Calculated properties

monoclinic YAl$_{2}$N$_{3}$ in #11, (100) surface plane, slab thickness = 16.7 Å by r²SCAN+SOC -> ionization potential (IP) 2.8 eV
defect stannite ZnIn$_{2}$Se$_{4}$, (101) surface plane, slab thickness = 15.7 Å by PBE+D3 -> ionization potential (IP) 5.8 eV
SnPbGe2 in R3m, (11-20) surface, 4.5 Å film by DFT (LDA) -> ionization potential (IP) 4.6 eV
tetragonal SrHBr in #129, (100) surface plane, slab thickness = 12.5 Å by PW91 -> ionization potential (IP) 5.2 eV
hexagonal HfSTe in #186, two-dimensional structure, 1-layer by PBE+D3(BJ) -> ionization potential (IP) 5.2 eV
wurtzite InSb in P63mc, (10-10) surface, 4.0 Å film by LAK -> ionization potential (IP) 4.9 eV [experiment: InSb (F-43m): ionisation energy = 4.8 eV (sum of gap and electron affinity)]
orthorhombic ZrGeO$_{4}$ in #65, (010) surface plane, slab thickness = 10.0 Å by DFT-PBE -> ionization potential (IP) 6.8 eV
tetragonal GaBP$_{2}$ in #115, (100) surface plane, slab thickness = 15.8 Å by DFT-PBE -> ionization potential (IP) 4.7 eV
GeSb2Te4 in R3m, sheet, 1 layer by hybrid DFT (HSE06) (remark: doubtful) -> ionization potential (IP) 5.4 eV
orthorhombic Ga$_{2}$S$_{2}$Se in #44, (100) surface plane, slab thickness = 7.5 Å by DFT-PBE -> ionization potential (IP) 6.2 eV
monoclinic SnPtSe$_{4}$ in #12, two-dimensional structure, 2L by PBE+D3(BJ) -> ionization potential (IP) 5.3 eV
TiSnS4, (110) film, about 8 Å thick (on the ordered crystal's own axes), with Te for the outermost S by hybrid DFT (HSE06) -> ionization potential (IP) 6.0 eV